First-principles data

## HfMo2Ga2, (100)-oriented slab, about 10 Å thick (on the ordered crystal's own axes), with In for the outermost Ga
GGA-PBEsol results
mean nearest-neighbour (NN) spacing: 2.601 Å
separation of the outermost nuclei along the surface normal: 9.647 Å
distance from a substituted site to the nearest host atom in the film: 2.753 Å

## HoPO4 (space group I41/amd), (110) slab, 4.9 Å film
HISS results
electron affinity χ: 2.45 eV

## ordered Ge0.125Si0.875 (space group R3m), V_Si^0 defect (site 7 of 14), 48-atom cell, Ge-rich
HSE results
remark: doubtful: it includes the strain energy of another functional's geometry
formation enthalpy: 3.52 eV

## In8N7As (space group Pm), neutral In vacancy (site 8 of 8), 32-atom cell
r²SCAN results
mean outward relaxation of the nearest neighbours around the defect: -0.293 Å
maximum host-atom displacement: 2.230 Å

## Cd3S2Te (space group Imm2), (010) slab, 12.8 Å film
r2SCAN+D3(BJ)-ATM+SOC results
remark: doubtful: it includes the strain energy of another functional's geometry
γ_surf: 0.54 J/m²

## Sc2SnN (space group R-3m), (11-20) slab, 4.9 Å film
r²SCAN results
mean nearest-neighbour (NN) spacing: 2.331 Å
film thickness measured between the outermost atomic centers: 3.288 Å
shortest interatomic distance: 2.065 Å

## Au4Al (space group Cmmm), (010) slab, 4.9 Å film
r²SCAN results
electron work function: 4.75 eV

## Ti3SiO8 (space group Pm), neutral O vacancy (site 3 of 8), 24-atom cell
HSE results
remark: doubtful
calculated max. energy gap near E_F: 2.442 eV